Formula  Symmetry  Case  Functional  Volume [Å3/atom]
AgInSTe  I212121  -  N12  28.4
Sr2ZrPdO6  Fm-3m  -  r²SCAN+D3(BJ)  12.9
Ag6N2O6SSe  R3, No. 146  -  PBE0+SOC  15.2
Mg2PbSe3  C2/m, No. 12  -  hybrid DFT (HSE06)  23.3
P6ReV3W2  P-31m, No. 162  -  DFT-PBEsol  13.4
BaBiCaF  P4/nmm, No. 129  -  PBEsol+D3  28.6
Au2KRbSSe  Amm2, No. 38  (001) plane strained biaxially by -1%  PET-MAD-S 1.6 (machine-learned potential)  30.2
AlGe2InLa  P3m1, No. 156  -  PET-OMAD-S (machine-learned potential)  23.7
Ga3PAsSb  C2221  -  PET-OMAD-S (machine-learned potential)  23.5
AlTa4W3  Pmmm, No. 47  -  DFT-PBEsol  16.5
Mo2GaC MAX phase  P63/mmc  -1% uniaxial strain along [1-100]  AM05  12.9
InScTe3  P21/m, No. 11  -  optB88-vdW  34.6
PdY3Zn2  P-3m1, No. 164  -  r²SCAN+SOC  22.1
Rb2KTcO4  I-4  at 7.5 GPa  DFT (LDA)  16.0
ScSH  P-6m2  -  DFT-PBEsol  12.0
WHfZrO6  P312  -  DFT (r2SCAN)  11.8